crystal, system, functional, remark, result
"amorphous mixed oxide of indium, gallium and zinc in the atomic proportions 1:4:1", "O atom (bonded to 1 In, 1 Ga and 1 Zn; 2.69 Å from the defect) at interstitial H (charge -1; as H on metal; nearest metals Ga at 1.8 Å, In at 1.9 Å, Ga at 2.8 Å, Ga at 3.0 Å and Zn at 3.2 Å)", HSE06 on r2SCAN geometries, such values missed their lab check; a learned potential made the glass; usually not the lowest form at this charge, C_Q(¹⁷O) 2.85 MHz
"amorphous mixed oxide of indium, gallium and zinc in the atomic proportions 3:2:1", "O atom (bonded to 2 In and 1 Ga at 1.89 to 2.15 Å), pristine, quenched model 6", HSE06 on r2SCAN geometries, such values missed their lab check; a learned potential made the glass, C_Q(¹⁷O) 5.72 MHz
low-density a-InGaZnO4 (ρ = 5.24 g/cm³), "O atom (bonded to 1 In, 2 Ga and 1 Zn; 2.87 Å from the defect) at an O vacancy with one H 3.9 Å away (charge -1; as H on metal; the missing O was bonded to 2 In and 1 Ga; the metals nearest to the vacant site are In at 1.6 Å, In at 2.0 Å, In at 2.9 Å, In at 3.5 Å and Ga at 3.5 Å)", LAK on r2SCAN geometries, "such values missed their lab check; a learned potential made the glass; metals trap two of the electrons, and in HSE06 such forms are almost never as stable as charge +1; the sign means little, as η is near 1", C_Q(¹⁷O) 2.58 MHz
amorphous indium gallium oxide with an atomic In:Ga ratio of 1:2, "O atom (bonded to 1 In and 3 Ga; 2.81 Å from the defect) at interstitial H (charge +1; as a hydroxyl; nearest metals Ga at 2.4 Å, In at 2.6 Å, In at 2.7 Å, In at 2.9 Å and Ga at 3.1 Å)", r²SCAN, such values missed their lab check; a learned potential made the glass, C_Q(¹⁷O) -2.53 MHz; electric field gradient asymmetry parameter 0.81
amorphous In-Zn oxide (In:Zn = 2:1), "O atom (bonded to 3 In and 1 Zn; 3.42 Å from the defect) at an O vacancy (charge 0; the missing O was bonded to 4 In; nearest metals In at 2.0 Å, In at 2.0 Å, In at 2.5 Å, In at 2.6 Å and In at 3.3 Å)", HSE06 on r2SCAN geometries, such values missed their lab check; a learned potential made the glass; it may ionize in a larger cell; includes a lasting rearrangement of the glass, C_Q(¹⁷O) 2.54 MHz
amorphous indium gallium oxide with an atomic In:Ga ratio of 1:5, "O atom (bonded to 3 Ga; 3.59 Å from the defect) at an O vacancy holding one H (charge -1; as H on metal; the missing O was bonded to 1 In and 2 Ga; nearest metals In at 1.9 Å, Ga at 2.0 Å, Ga at 2.8 Å, Ga at 3.5 Å and Ga at 3.6 Å)", HSE06 on r2SCAN geometries, "such values missed their lab check; a learned potential made the glass; it may ionize in a larger cell; metals trap two of the electrons, and in HSE06 such forms are almost never as stable as charge +1", C_Q(¹⁷O) 5.45 MHz
"amorphous mixed oxide of indium, gallium and zinc in the atomic proportions 4:1:1", "O atom (bonded to 4 In; 3.43 Å from the defect) at an O vacancy with one H 3.2 Å away (charge -1; as H on metal; the missing O was bonded to 2 In, 1 Ga and 1 Zn; the metals nearest to the vacant site are Ga at 1.5 Å, In at 1.9 Å, In at 2.1 Å, Ga at 3.7 Å and In at 3.8 Å)", HSE06 on r2SCAN geometries, "such values missed their lab check; a learned potential made the glass; it may ionize in a larger cell; metals trap two of the electrons, and in HSE06 such forms are almost never as stable as charge +1; includes a lasting rearrangement of the glass", C_Q(¹⁷O) -2.57 MHz
amorphous gallium zinc oxide with an atomic Ga:Zn ratio of 1:2, "O atom (bonded to 1 Ga and 2 Zn at 1.82 to 2.10 Å), pristine, quenched model 3", r²SCAN, such values missed their lab check; a learned potential made the glass, C_Q(¹⁷O) -4.83 MHz; electric field gradient asymmetry parameter 0.85
amorphous In-Ga oxide (In:Ga = 1:1), "O atom (bonded to 1 In and 2 Ga; 3.07 Å from the defect) (the higher in coupling of 2 such) at interstitial H (charge -1; as H on metal; nearest metals Ga at 1.5 Å, In at 2.3 Å, Ga at 3.2 Å, In at 3.3 Å and Ga at 3.3 Å)", r²SCAN, such values missed their lab check; a learned potential made the glass; usually not the lowest form at this charge, C_Q(¹⁷O) 5.11 MHz; electric field gradient asymmetry parameter 0.44
amorphous gallium zinc oxide with an atomic Ga:Zn ratio of 2:1, "O atom (bonded to 2 Ga and 1 Zn; 2.96 Å from the defect) at an O vacancy holding two H (charge +2; as one H on metal and a hydroxyl; the missing O was bonded to 2 Ga and 2 Zn; nearest metals Ga at 1.9 Å, Zn at 1.9 Å, Ga at 2.4 Å, Zn at 2.5 Å and Zn at 3.3 Å)", r²SCAN, such values missed their lab check; a learned potential made the glass, C_Q(¹⁷O) -5.28 MHz; electric field gradient asymmetry parameter 0.86
amorphous In-Zn oxide (In:Zn = 5:1), "O atom (bonded to 4 In; 2.91 Å from the defect) at an O vacancy (charge +2; the missing O was bonded to 3 In; nearest metals In at 2.3 Å, In at 2.5 Å, In at 2.8 Å, In at 3.2 Å and In at 3.2 Å)", LAK on r2SCAN geometries, such values missed their lab check; a learned potential made the glass, C_Q(¹⁷O) 2.68 MHz
amorphous In-Ga-Zn oxide (In:Ga:Zn = 2:3:1), "O atom (bonded to 1 In, 1 Ga and 1 Zn; 3.59 Å from the defect) at an O vacancy holding one H (charge +1; as H on metal; the missing O was bonded to 2 In and 1 Ga; nearest metals Ga at 1.9 Å, In at 1.9 Å, In at 2.5 Å, Ga at 2.9 Å and Zn at 3.0 Å)", HSE06 on r2SCAN geometries, such values missed their lab check; a learned potential made the glass, C_Q(¹⁷O) -5.38 MHz